Simulation summary

Au2KCs3AsP (Pm, No. 6) by DFT (PBEsol) (remark: doubtful) → static permittivity 14.3
MoSi2-type PdTi2 (I4/mmm, No. 139), -0.75% biaxial strain in the (110) plane by r2SCAN meta-GGA → lattice constant a 3.103 Å, lattice constant c 9.847 Å, density 7.082 g/cm³, mean distance to the nearest neighbour 2.712 Å, shortest distance from Pd to its first shell of neighbours 2.712 Å, longest distance from Pd to its first shell of neighbours 2.738 Å [experiment: unstrained PdTi2 (C11b, I4/mmm): a = 3.096, c = 10.104 Å]
KCsS (P4/nmm, No. 129) by PET-OMAD-S (machine-learned potential) → volume 34.6 Å³ per atom
PtSSe (C2/m, No. 12), +2.4% biaxial strain in the (100) plane, other dimensions held by PET-OMat-S+D3(BJ) (machine-learned potential) (remark: without LO-TO splitting) → top optical phonon 316 cm⁻¹
Pt2PdFe (P4/mmm, No. 123), -0.75% uniaxial strain along [110] by DFT (PBEsol) (remark: without LO-TO splitting) → top optical phonon 221 cm⁻¹
AlTlS2 (I-4m2, No. 119), on the lattice of KAlS2 by r2SCAN meta-GGA → mean distance to the nearest neighbour 2.525 Å, mean distance from the Tl site to its 16 nearest neighbours 3.520 Å
AgSr2Si (Amm2, No. 38) by HSE06 hybrid DFT → density of states within about 0.2 eV of the Fermi level 0.517 states/eV per atom, mean Fermi velocity 3.943 10⁵ m/s
GeSi5 (P3m1, No. 156) by DFT (PBEsol) → energy of formation 0.01 eV per atom
Pb3Si4Ge7 (R3m, No. 160) by PET-MAD-S 1.6 (machine-learned potential) (remark: metallic, and in good metals electrons carry most of the heat; the lattice part leaves out scattering by electrons, so may be too high) → lowest optical phonon at the zone centre (negative if imaginary) 21.89 cm⁻¹, mean lattice thermal conductivity at 300 K 8.744 W/(m K), lattice thermal conductivity across the c axis at 300 K 11.47 W/(m K), lattice thermal conductivity along the c axis at 300 K 3.299 W/(m K), mean lattice thermal conductivity at 300 K with a single isotope of each element 9.564 W/(m K)
ZrScN (P-6m2, No. 187), -0.75% biaxial strain in the (11-20) plane by r2SCAN meta-GGA (remark: without LO-TO splitting) → top optical phonon 549 cm⁻¹
SnZn2SeS3 (Cm, No. 8) by SCAN+rVV10 → energy of formation -0.69 eV per atom
Ge3SSe2 (C2/m, No. 12) by DFT (PBEsol) → volume 20.7 Å³ per atom